DFT results

Crystal & System & Method & Remark & Result \\
\hline
amorphous Ga-Zn mixed oxide with a molar Ga-to-Zn ratio of 1:2 & O atom (bonded to 2 Ga and 1 Zn; 3.46 Å from the defect) at interstitial H (charge -1; as a hydroxyl; nearest metals Zn at 2.5 Å, Ga at 2.5 Å, Zn at 2.6 Å, Ga at 2.7 Å and Zn at 2.8 Å) & LAK on r²SCAN geometries & such values missed their lab check; a learned potential made the glass; it may ionize in a larger cell; metals trap two of the electrons, and in HSE06 such forms are almost never as stable as charge +1 & oxygen-17 quadrupolar coupling C_Q 5.36 MHz \\
wurtzite gallium(III) nitride & Fe substituting for Ga neighboring Ge substituting for Ga, charge 0, spin 2, about C1 symmetry, nucleus: Ga with 4 N at 1.92 to 1.96 Å, 3.15 Å from the atom with the most spin, the higher in isotropic coupling's size of 2 such & HSE06 hybrid DFT & the isotropic part lacks core polarization & isotropic hf interaction constant a of ⁶⁹Ga 10.3 MHz; axial hyperfine coupling constant b of ⁶⁹Ga (with A∥ = a + 2b) 0.78 MHz \\